Simulation summary

formula & space group & case & theory & E$_{f}$ [eV atom⁻¹] \\
\hline
CaLi$_{4}$Mg$_{2}$N$_{6}$Si$_{2}$ & No. 2 & - & DFT (r2SCAN) & -1.07 \\
thallium zirconium oxide Tl$_{2}$Zr$_{2}$O$_{7}$ & No. 227 & - & DFT (r2SCAN) & -2.20 \\
Sb4(AsN3)(N2)(N3)10 & P1 & no spin & r2SCAN+rVV10 & 0.59 \\
La2Pt6Si & P-3m1 & - & DFT (r2SCAN) & -1.08 \\
barium iridium oxide Ba$_{4}$Ir$_{6}$O$_{19}$ & No. 197 & - & DFT (r2SCAN) & -1.57 \\
Ta3W2In & P4/nmm & - & DFT (r2SCAN) & 0.00 \\
Ca$_{2}$Fe$_{2}$LaNaO$_{9}$Te & No. 4 & - & DFT (r2SCAN) & -2.33 \\
orthorhombic CaN$_{2}$Si & - & - & DFT (r2SCAN) & -1.43 \\
GeN$_{2}$TeThZr$_{5}$ & No. 59 & - & DFT (r2SCAN) & -1.15 \\
CaPbCdF6 & P4/nmm & - & r2SCAN+rVV10 & -3.11 \\
calcium oxyapatite (Ca$_{10}$O$_{25}$P$_{6}$) & - & - & DFT (r2SCAN) & -3.14 \\
MoNi14Si & Pmmm & - & DFT (r2SCAN) & -0.04 \\
BKNiO$_{3}$ & No. 198 & - & r2SCAN+U & -2.04 \\
Sc4SbSe2 & Cmcm & - & DFT (r2SCAN) & -1.37 \\
Ca2SnGeN4 & I-4 & - & DFT (PBEsol) & -0.62 \\
magnesium indium sulfide MgIn$_{2}$S$_{4}$ & No. 62 & - & DFT (r2SCAN) & -0.99 \\
copper oxide Cu$_{2}$O$_{3}$ & No. 167 & - & hybrid DFT (HSE06) & -0.25 \\
LiNb12C9O6 & P-31m & - & DFT (r2SCAN) & -1.28 \\
MoO$_{8}$RbVZn$_{2}$ & No. 2 & - & DFT (r2SCAN) & -2.14 \\
O$_{6}$P$_{4}$S & No. 14 & - & r2SCAN+rVV10 & -1.56 \\
AlCrO$_{12}$Ta$_{2}$Ti$_{2}$ & No. 65 & - & hybrid DFT (HSE06) & -2.96 \\
SrNb7Mo2NS17 & Cm & - & DFT (r2SCAN) & -1.25 \\
S$_{4}$SiZr$_{3}$ & No. 166 & - & DFT (r2SCAN) & -1.50 \\
LiBC8 & C2/m & - & DFT (r2SCAN) & -0.10 \\